{"formula": "Cl dopant at the O site of amorphous Ga-Zn-O with cation ratio Ga:Zn = 1:1", "case": "E_F at the CBM, chemical potentials referenced to ½Cl2 and ½O2", "xc": "r²SCAN", "remark": "a learned potential made the glass; not checked against measurements; some of its traps are shallow in r2SCAN, and may ionise in a larger cell", "site-to-site variation (standard deviation) of ΔH_f for the defect with charge -1 [eV]": 0.41}
{"formula": "short-circuited metal-ferroelectric-metal capacitor with (001)-oriented Pca21 Hf0.5Zr0.5O2 and RuAl(110) electrodes", "case": "8 cation planes thick, ordered alloy, CsCl-type RuAl strained to fit the film, abrupt single-domain model, polarization counted from cubic fluorite, with 1/2 H added for each outermost cation at its top interface, polarized away from the top interface, at the interface that the polarization points away from", "xc": "r2SCAN+rVV10", "remark": "not checked against measurements", "number of contacts from film Hf to electrode Al, normalized by interface area [per nm²]": 5.0, "minimum d(Hf–Al) across the interface (film Hf, electrode Al) [Å]": 3.18, "average Hf(film)–Al(electrode) contact distance [Å]": 3.31}